Pt2PbGa2 [P63/mmc]; r²SCAN; energy of formation -0.52 eV per atom
BaAu2Si [P63/mmc]; HSE; energy of formation -0.41 eV per atom
Ni5FeCo4 [P4/mmm]; GGA-PBEsol; energy of formation 0.12 eV per atom
Mg5In [Amm2]; GGA-PBEsol; energy of formation -0.04 eV per atom
VRu2Ga [Pm-3m]; PET-MAD-S 1.6 (machine-learned potential); energy of formation -0.49 eV per atom
RuFeP4 [P2/m]; r²SCAN; energy of formation -0.54 eV per atom
Ta3MoW2C3 [P3m1]; GGA-PBEsol; energy of formation -0.40 eV per atom
Ag4Ga [I-42m]; r²SCAN; energy of formation 0.12 eV per atom